crystal & space group & functional & E$_{form}$ [eV atom⁻¹] & measured \\
\hline
paramontroseite VO$_{2}$ & Pnma, No. 62 & r2SCAN+U & -2.4 & V2O4 (α, P21/c): formation enthalpy -341.1 kcal/mol (298 K) \\
BaCr$_{2}$RuO$_{6}$ & Cmcm, No. 63 & r2SCAN+U & -2.2 & - \\
Ag$_{2}$HfVO$_{5}$ & P$\bar{3}$, No. 147 & r2SCAN+U & -2.2 & - \\
YMnC$_{2}$ & Cmcm, No. 63 & DFT (r2SCAN) & -0.3 & - \\